Computed values

Ba4PoS3 (C2/m); r2SCANh; calculated band gap: 2.32 eV
orthorhombic O4SrU; r2SCAN meta-GGA; calculated band gap: 2.34 eV
Ba2Na2O6 (C2/m); HSE06 hybrid DFT; calculated band gap: 4.02 eV
HNSi (Pca21); r2SCAN+rVV10; calculated band gap: 5.31 eV